First-principles data

HfZrSn₂Se₈, two-dimensional crystal, in the HfZrSn₂S₈ lattice by LDA -> direction-averaged hole mass m_h (harmonic mean) 0.228 m_e
orthorhombic Ba₂In₂O₅ by WC (remark: doubtful) -> direction-averaged hole mass m_h (harmonic mean) 0.742 m_e